We ran r2SCAN on NiLa4B14 in P4/mnc, no. 128 and found that its E_f is -0.52 eV per atom. When SnAt2 in P63mc is calculated with r2SCAN+rVV10, the E_f is -0.38 eV per atom. We ran r2SCAN on SnAsO5H in P-1, no. 2 and found that its E_f is -1.48 eV per atom. We ran r2SCAN on ZnSnF6 in Fm-3m and found that its E_f is -2.67 eV per atom. We ran r2SCAN on SnGa3In6 in R32, no. 155 and found that its E_f is 0.07 eV per atom. We ran r2SCAN on TaCoRhCu in Pmmm and found that its E_f is -0.23 eV per atom. When CdSrNa2F6 in P2_1/c, no. 14 is calculated with r2SCAN, the E_f is -3.12 eV per atom. We ran r2SCAN+rVV10 on TlAgGeSe3 in P21/m and found that its E_f is -0.30 eV per atom. We ran r2SCAN+rVV10 on AgK2Br4 in P4/mmm, no. 123 and found that its E_f is -1.26 eV per atom. We ran r2SCAN on IrPtSr2N2 in Pmmm, no. 47 and found that its E_f is -0.78 eV per atom. We ran r2SCAN+U on RuCu2GdSr2O8 in P4/mbm, no. 127 and found that its E_f is -2.20 eV per atom. We ran r2SCAN on NbYC2 in Pnma, no. 62 and found that its E_f is -0.53 eV per atom.